{"formula": "GaAlS3", "sg": "Pnma", "case": "(010) surface, 7.1 Å film", "xc": "rev-vdW-DF2", "ionisation energy [eV]": 6.78}
{"formula": "Y2BiSbO8", "sg": "Cmmm", "case": "(010) surface, 7.2 Å film", "xc": "DFT (PBEsol)", "ionisation energy [eV]": 7.23}
{"formula": "CdHg2SeTe2", "sg": "Cmc21", "case": "(100) surface, 6.7 Å film", "xc": "HSE06 hybrid DFT", "ionisation energy [eV]": 6.00}
{"formula": "(110)-oriented SrReO3 surface", "sg": "C2/m", "case": "15.6 Å thick film", "xc": "HSE06 hybrid DFT", "ionisation energy [eV]": 4.07}
{"formula": "(11-20)-oriented BaRhO6I surface", "sg": "P312", "case": "5.2 Å thick film", "xc": "DFT-LDA", "ionisation energy [eV]": 5.57}
{"formula": "PtPd3Se8", "sg": "C2/m", "case": "isolated sheet, 1L", "xc": "r2SCAN+D3(BJ)", "ionisation energy [eV]": 5.74}
{"formula": "CdClI", "case": "isolated sheet", "xc": "r2SCAN meta-GGA", "ionisation energy [eV]": 6.77}
{"formula": "(010)-oriented In2ZrTe3 surface", "sg": "C2/m", "case": "6.4 Å thick film", "xc": "HSEsol", "ionisation energy [eV]": 4.71}
{"formula": "RbKNaSb", "sg": "F-43m", "case": "(110) surface, 5.8 Å film", "xc": "DFT (PBEsol)", "ionisation energy [eV]": 1.99}
{"formula": "Cd2SnBr6", "sg": "C2/m", "case": "isolated sheet, number of layers: 2", "xc": "SOGGA", "ionisation energy [eV]": 6.21}
{"formula": "CdZn2Te3", "sg": "Cmc21", "case": "(100) surface, 6.6 Å film", "xc": "r2SCAN meta-GGA", "ionisation energy [eV]": 5.82}
{"formula": "(010)-oriented BaAgBiTe3 surface", "sg": "P2_1/m", "case": "4.5 Å thick film", "xc": "DFT (PBEsol)", "ionisation energy [eV]": 4.80}